First-principles data

FrV(SO4)2 (space group P-3) by r2SCAN+U → μ_0M 0.12 T
Ba3Te2S (space group Immm) by r2SCAN+rVV10 → electron DOS mass m_de 0.90 m0, effective density of states in the conduction band at 300 K 2.1e+19 cm^-3, gap to the next-higher conduction band 0.34 eV, valence-band hole effective mass 0.63 m0, valence-band density-of-states effective mass 0.73 m0, effective density of states for holes at T = 300 K 1.6e+19 cm^-3